First-principles data

Nb₅S₂ (I4/mmm) / rev-vdW-DF2 / atomic volume: 16.9 A^3/atom
KAlSe2 (I4/mcm) / MACE-MPA-0 (machine-learned potential) / atomic volume: 27.1 A^3/atom
Cd₂Co₂Ir₂ZrHf (P-4m2) / DFT-r2SCAN / atomic volume: 15.9 A^3/atom
Zn₂Au₂Pb₃P₄ (P-3m1) / DFT-PBEsol / atomic volume: 21.2 A^3/atom